FeNbGe2 [P4/nmm], V substituting for Nb, 1 in 8 | r2SCAN | unit-cell parameter a: 3.635 Å | lattice parameter c: 9.187 Å | average bond length at the dopant site (12 nearest neighbors): 2.836 Å | relative change in volume per atom: -0.843 %
cubic Ra<sub>3</sub>BaTe<sub>4</sub> [#221] | HSE06 | θ<sub>D</sub> from the mean sound velocity: 153.1 K
rhombohedral W<sub>15</sub>Li [#166], dopants on nearby sites | MACE-MPA-0 (machine-learned potential) | pair interaction energy (negative = attractive): -0.084 eV
triclinic NbTiCr<sub>2</sub>N<sub>4</sub> [#1] | PBEsol+DMFT | largest paramagnetic-state d-shell local moment at long times: 2.620 Bohr magnetons | largest instantaneous d-shell moment m<sub>inst</sub>: 2.898 Bohr magnetons
monoclinic ordered Ba<sub>0.2</sub>Ca<sub>0.8</sub>Te [#12] | PBEsol | lowest optical phonon frequency at Γ (imaginary shown as negative): 53.21 cm-1
orthorhombic AuPd<sub>2</sub>La [#51] | HSE06 (remark: doubtful: it includes the strain energy of another functional's geometry) | formation energy: -0.87 eV atom⁻¹
monoclinic Cu<sub>5</sub>Ru [#12], (100) slab, 3.8 Å thick | HSE06 | density of states within about 0.2 eV of the Fermi energy: 0.380 states/eV per atom
SrPd2Ga [P63/mmc], neutral Sr vacancy, 32-atom cell, from the pure elements | HSE06 (remark: doubtful: it includes the strain energy of another functional's geometry) | formation energy: 3.10 eV
orthorhombic BiTaLi<sub>6</sub>O<sub>8</sub> [#42] | LDA (remark: doubtful: it includes the strain energy of another functional's geometry) | formation energy: -2.31 eV atom⁻¹
hexagonal AmCl<sub>3</sub> [#176], (0001) slab, 4.1 Å thick | PBEsol | mean NN distance: 2.707 Å | z<sub>max</sub> − z<sub>min</sub> of the slab's atomic positions: 2.938 Å | minimum nearest-neighbour distance: 2.707 Å
PtPb3Bi [P42/mnm] | PBEsol | density of states within about 0.4 eV of the Fermi energy: 0.424 states/eV per atom
hexagonal FeSc<sub>6</sub>Se<sub>2</sub> [#189], (10-10) slab, 19.0 Å thick | HISS | calculated E<sub>g</sub>: 0.00 eV
In4P3As [P3m1] | r2SCAN | unit-cell parameter a: 4.203 Å | lattice parameter c: 27.62 Å
tetragonal ZnAg<sub>3</sub>Y<sub>4</sub> [#123], Au dopant on a Zn site (Au<sub>Zn</sub>), 1-in-4 replacement | r2SCAN | density of states within about 0.4 eV of the Fermi energy: 0.691 states/eV per atom
monoclinic IrTi<sub>2</sub>O<sub>5</sub> [#12], (100) slab, 9.6 Å thick | PBEsol | surface formation energy: 0.51 J m⁻²
K2SnBr4 [C2/m] | r2SCAN | cell volume per atom: 35.3 Å³ per atom
cubic CrCs<sub>3</sub>F<sub>6</sub> [#225] | PBEsol | magnetic moment: 0.30 μ_B/atom
trigonal La<sub>3</sub>Se<sub>2</sub>S [#164], neutral Kr in an interstitial position (Kr<sub>i</sub>), 24 atoms/cell | LDA | density of states within about 0.4 eV of the Fermi energy: 0.578 states/eV per atom
Cd5B3O9Cl [Cm], neutral B vacancy (site 1 of 2), 36-atom cell | HSE06 | calculated largest gap near E<sub>F</sub>: 2.415 eV | calculated E<sub>gap</sub> (HOMO-LUMO): 0.000 eV
Ba5Mg [C2/m], (100) surface, 6.8 Å film | r2SCAN | density of states within about 0.2 eV of the Fermi energy: 1.928 states/eV per atom
monoclinic HgAgPS<sub>4</sub> [#7] | r2SCAN | unit-cell parameter a: 6.319 Å | unit-cell parameter b: 6.487 Å | lattice parameter c: 9.835 Å
trigonal Mg<sub>2</sub>CaPAs [#156], neutral native As interstitial (As<sub>i</sub>), 30-atom supercell, elemental reference states | r2SCAN | formation energy: 3.06 eV
trigonal BiCoRbCl<sub>6</sub> [#149] | PBEsol (remark: without LO-TO splitting) | top zone-centre optical mode: 256 cm-1
tetragonal Ni<sub>2</sub>SrP<sub>2</sub> [#139], (100) slab, 3.9 Å thick | PBEsol+DMFT | largest paramagnetic-state d-shell local moment at long times: 0.035 Bohr magnetons | largest instantaneous d-shell moment m<sub>inst</sub>: 0.984 Bohr magnetons